- vanadium chromium boride VCrB$_2$ (#38), Mo-on-vanadium substitution (Mo$_\text{V}$), sublattice concentration 1/7: HSE density of states within about 0.4 eV of the Fermi level 0.358 states/eV per atom
- hexagonal Pt$_2$Si, Al-on-Pt substitution (Al$_\text{Pt}$) (11-fold site), 5.56% Al doping: GGA-PBEsol density of states within about 0.4 eV of the Fermi level 0.197 states/eV per atom
- Mg-Pd compound Mg$_3$Pd (#185): HSE03 density of states within about 0.4 eV of the Fermi level 0.385 states/eV per atom
- hafnium silicide Hf$_5$Si$_4$ (#92): GGA-PBEsol density of states within about 0.4 eV of the Fermi level 0.500 states/eV per atom
- Y-Rh-Au compound Y$_2$Rh$_3$Au (#166), Cd-on-Au substitution (Cd$_\text{Au}$), sublattice concentration 1/4: r²SCAN density of states within about 0.4 eV of the Fermi level 0.741 states/eV per atom
- IrPtCuAl (F-43m): r2SCAN+rVV10 (remark: doubtful) density of states within about 0.4 eV of the Fermi level 0.372 states/eV per atom
- Nb2Te (P4/nmm), neutral Nb vacancy (13-fold site), 24-atom cell: r2SCAN+D3(BJ)-ATM density of states within about 0.4 eV of the Fermi level 0.585 states/eV per atom
- Mg12Zn2InGa3 (P-6): vdW-DF-C09 density of states within about 0.4 eV of the Fermi level 0.379 states/eV per atom
- titanium nitride Ti$_4$N$_3$ (#139), C-on-N substitution (C$_\text{N}$) (site 2 of 2), 16.7% C doping: AM05 density of states within about 0.4 eV of the Fermi level 0.543 states/eV per atom
- zirconium selenide Zr$_2$Se (#194), Cl-on-Se substitution (Cl$_\text{Se}$), sublattice concentration 1/8: HSE12s density of states within about 0.4 eV of the Fermi level 0.560 states/eV per atom
- weberite-type Ag$_2$Te$_2$O$_7$: r²SCAN density of states within about 0.4 eV of the Fermi level 0.311 states/eV per atom
- lanthanum palladium zinc germanide La$_2$Pd$_3$ZnGe$_4$ (#115): BEEF-vdW density of states within about 0.4 eV of the Fermi level 0.439 states/eV per atom
- hafnium titanium nickel germanide Hf$_2$TiNi$_4$Ge$_4$ (#71), neutral Ni on the Ge site (Ni$_\text{Ge}$) (9-fold site), periodic cell with 33 atoms: optB88-vdW density of states within about 0.4 eV of the Fermi level 0.552 states/eV per atom
- LaPtGe3 (P2/m), Al substituting for Ge (site 2 of 3), 16.7% Al: OFR2 (remark: doubtful: the cell isn't fully relaxed) density of states within about 0.4 eV of the Fermi level 0.383 states/eV per atom
- Sr-Pt-Pd-Al compound Sr$_2$Pt$_3$PdAl$_4$ (#115), neutral Al vacancy (V$_\text{Al}$) (site 1 of 3), periodic cell with 30 atoms: HSEsol density of states within about 0.4 eV of the Fermi level 0.374 states/eV per atom
- zirconium titanium carbide ZrTi$_5$C$_6$ (#164), B-on-C substitution (B$_\text{C}$) (site 1 of 3), sublattice concentration 1/24: r2SCAN+rVV10 density of states within about 0.4 eV of the Fermi level 0.151 states/eV per atom
- Ca-Ga-Al compound Ca$_3$Ga$_4$Al$_2$ (#12), neutral Ga vacancy (V$_\text{Ga}$) (4-fold site), periodic cell with 27 atoms: r2SCAN+SOC density of states within about 0.4 eV of the Fermi level 0.349 states/eV per atom
- SnGeSi$_4$ (#156), neutral Ge vacancy (V$_\text{Ge}$) (next to 1 Ge and 3 Si), periodic cell with 36 atoms: HSEsol density of states within about 0.4 eV of the Fermi level 0.142 states/eV per atom
- Sc$_3$ZrGe$_2$C$_2$ (#156), Hf-on-Zr substitution (Hf$_\text{Zr}$), sublattice concentration 1/4: SG4 density of states within about 0.4 eV of the Fermi level 0.298 states/eV per atom
- Hf$_2$TiSe$_4$Te$_2$ (#12), Y-on-Hf substitution (Y$_\text{Hf}$), sublattice concentration 1/6: rVV10 density of states within about 0.4 eV of the Fermi level 0.320 states/eV per atom
- Hf2TaSSe5, neutral Hf vacancy (next to 2 S and 4 Se) in a sheet, 27-atom cell: GGA-PBEsol (remark: doubtful) density of states within about 0.4 eV of the Fermi level 0.271 states/eV per atom
- WNb2CN2 (P-6m2), neutral Nb-site vacancy (V_Nb), 24-atom supercell: OFR2 density of states within about 0.4 eV of the Fermi level 0.229 states/eV per atom
- Sr-Pd-Au compound Sr$_3$Pd$_8$Au (#12): r²SCAN density of states within about 0.4 eV of the Fermi level 0.593 states/eV per atom
- barium indium antimonide BaIn$_4$Sb$_2$ (#12), neutral In vacancy (V$_\text{In}$) (6-fold site), periodic cell with 28 atoms: GGA-PBEsol (remark: doubtful: the average over energy may be far from the value at the Fermi level itself, and can even change the other way) density of states within about 0.4 eV of the Fermi level 0.420 states/eV per atom